Calculations on Au4Cd3Zn (space group No. 166) with PET-MAD-S 1.6 (machine-learned potential) (remark: doubtful: it relaxed to a cell whose proportions differ from the given one's by over 8%) yield an alloy formation enthalpy from the R-3m parent compounds AuCd and AuZn of 22.80 meV/atom.